HSE06 predicts that the neutral Y vacancy (V<sub>Y</sub>) (next to 3 Sb and 3 Te) in Y<sub>8</sub>SnSb<sub>3</sub>Te<sub>4</sub> (space group R-3m) (32-atom cell, from the pure elements) (remark: doubtful: it includes the strain energy of another functional's geometry) has a defect formation enthalpy ΔH<sub>f</sub> of 1.98 eV.
r²SCAN gives a (110)-oriented surface of Ir<sub>2</sub>CoPt (space group P4mm) (3.8 Å film) a net magnetic moment μ of 0.58 μ_B/atom.